Simulation summary

baddeleyite-type HfO2, Si_Hf-W_Hf associate, charge 0, spin 1, about C1 symmetry, nucleus: W with 7 O at 2.03 to 2.36 Å, part of the defect and with the most spin / PBEsol on HSE06 geometries (remark: transition-metal guests' couplings missed their lab check; the orbital term is left out, and may be large; the isotropic part lacks core polarization) / anisotropic ¹⁸³W hyperfine coupling constant b (A∥ = a + 2b) 13.1 MHz